cobalt disulfide (CoS2) (Pa-3) / r2SCAN meta-GGA / TDDFT absorption depth at 30.4 nm: 48.6 nm / TDDFT absorption depth at 58.4 nm: 7.5 nm / R(30.4 nm) from TDDFT: 0.54 % / R(58.4 nm) from TDDFT: 32.1 % / ratio of the absorption depth at 30.4 nm to that at 58.4 nm: 6.5
Tl4I3Br (Im-3m) / r2SCAN+rVV10 / net magnetic moment μ: 0.00 μB/atom
Cl2 O3 Os1 Ti1 (Pmmm), spin-restricted / r2SCAN meta-GGA / mass per unit volume: 5.12 g/cm3 / E_coh: 4.94 eV atom⁻¹ / Fermi-level density of states: 0.218 per eV per atom
Li2GeS3 (Imm2), temperature: 300 / r2SCAN meta-GGA / κ_L along the highest-κ direction at 300 K (r2SCAN, BTE): 20.42 W/m·K / minimum over directions of the r2SCAN lattice thermal conductivity (LTC) at 300 K: 7.80 W/m·K / ratio of the largest to the smallest principal lattice thermal conductivity at 300 K calculated with r2SCAN: 2.6 / isotopically pure average lattice thermal conductivity at 300 K (r2SCAN, BTE): 12.57 W/m·K / mean relative phonon linewidth at 300 K (r2SCAN): 1.3 % / proportion of κ_L due to wave-like phonon tunnelling at 300 K (Boltzmann equation, r2SCAN): 1 %
Li2ZnW2N4 (P3m1), temperature: 300 / Boltzmann equation in PET-MAD, on a structure that the potential relaxed and DFT didn't / directionally averaged lattice contribution to the thermal conductivity at 300 K (MLFF + BTE): 25.51 W/m·K / largest eigenvalue of the κ_l tensor at 300 K (MLIP + BTE): 35.85 W/m·K / phonon thermal conductivity κ_ph in the direction where it is lowest, from the Boltzmann equation with an ML potential at 300 K: 4.85 W/m·K / ratio of κ_L along the most conductive direction to that along the least conductive at 300 K (Boltzmann transport, ML interatomic potential): 7.39 / directionally averaged lattice thermal conductivity κ_L of the isotopically pure crystal at 300 K from the phonon BTE with an ML potential: 27.19 W/m·K / mean ratio of phonon linewidth to phonon frequency at 300 K from the Boltzmann equation with MLIP force constants: 0.9 %
Hf2BSe (P63/mmc) / DFT-LDA / mass per unit volume: 11.57 g/cm3 / Fermi-level density of states: 0.44 per eV per atom
Os2 P2 Yb1 (I4/mmm) / r2SCAN meta-GGA / E_f: -0.81 eV atom⁻¹
RbPd2As2 (Cmcm) / r2SCAN+rVV10 / mass per unit volume: 6.12 g/cm3 / E_compound − E_competing phases: -12 meV/atom / E_coh: 3.68 eV atom⁻¹ / Fermi-level density of states: 0.27 per eV per atom
Cr1 P2 W1 (P63/mmc), wavelength: 633, thickness: 10 / PBEsol, from the optical spectrum / ħω_p (Drude): 4.75 eV
H1 S1 Y1 (P-6m2), temperature: 300, bands: hse06, carriers: holes, doping: 19 / phonons at Γ and the response to a field (r2SCAN) / ε_s (AMSET input): 13.1 / ħω_po: 50 meV
RuRhAl2 (Fm-3m) / r2SCAN meta-GGA / r2SCAN electron-phonon resistivity at 300 K in the lowest-resistivity direction: 2.71 uOhm cm / maximum-to-minimum directional resistivity ratio from the r²SCAN functional: 1 / phonon-limited resistivity at 77 K from the Ziman formula (r2SCAN): 0.27 uOhm cm / temperature coefficient of the phonon-limited resistivity at 300 K in r2SCAN: 0.40 % per K / τ_Drude (300 K, r2SCAN): 43.2 fs / unscreened plasma frequency ω_p from the r²SCAN functional: 6.46 eV
beryllium oxide (BeO) (F-43m) / PBEsol, Reuss's bound at 300 K / B_R (300 K, PBEsol): 207 GPa; vs experimental value: BeO (bromellite, P63mc): bulk modulus = 210 GPa
B4 C4 Lu6 O22 (C2/c) / r2SCAN meta-GGA / E_f: -2.79 eV atom⁻¹
SmBiV2O8 (I4132) / r2SCAN meta-GGA (remark: 4f moments left out) / net magnetic moment μ: 0.00 μB/atom
Au1 Ge1 Sc1 (P63mc) / r2SCAN meta-GGA / −ε_1/ε_2 at 633 nm: 0.00 / reflectance at 633 nm: 51 % / visible light transmittance of a film 10 nm thick: 16 % / reflectance contrast between polarisations at 633 nm: 6 points
cubic Rb2TiF6 (Fm-3m) / r2SCAN+rVV10 / net magnetic moment μ: 0.00 μB/atom